Computed values

compound; system; functional; remark; log10 of the rate constant for non-dissociative desorption in s⁻¹ at 150 °C
amorphous SiO2 with 4.1 OH per nm²; "tetrakis(dimethylamido)hafnium adsorbed on a full inhibitor layer of butyltrihydroxysilane (bound by Si(nBu)(OH)3 + H* → SiC4H11O2* + H2O; 2.8 per nm²), less one molecule per cell,, 1.45 nm² cell"; transition-state theory on rev-vdW-DF2//r²SCAN+rVV10; "not checked against measurements; a better pose may have been missed; one patch of a glass that a learned potential made; the slab has a lower form; with estimated vibrations"; 12.6